r2SCAN ΔSCF on r2SCAN+rVV10 geometries predicts that a Zn atom (in HOZn; bonded to O, and to 2 O of the surface) of the adsorbed product of the step O-ZnEt* + OH → O-Zn(OH)* + Et (earlier: ZnEt2 binds at O-H and loses Et as C2H6) on ZnO(0001) (wurtzite, hydroxylated, 5.6 bridging OH/nm²) (coverage 0.92 × 10¹⁴ cm⁻²) (remark: its lab check passed, but had no case like this; the slab has an unscreened polarization field; the product may have lower forms) has a Zn 2p3/2 XPS shift due to final-state effects, measured from the substrate's own peak of 0.13 eV.